DFT results

r2SCAN+rVV10 gives a surface Ge atom (bonded to 3 Ge, and to Hf of the adsorbate; 0.4 Å below the adsorbate-free surface's top heavy atom) beside the adsorbed product of the step Hf(NMe2)3* → Hf(NMe2)2* + NMe2* (earlier: Hf(NMe2)4 dissociates at its bond to NMe2) on p(2×2) asymmetric-dimer reconstruction of clean Ge(100) (surface coverage 0.78 nm⁻²) (remark: the product may have lower forms) a smallest bonded Ge–Ge distance of 2.48 Å, a longest Ge–Ge bond length of 2.59 Å and a Ge(surface)-Hf(adsorbate) bond distance of 2.64 Å.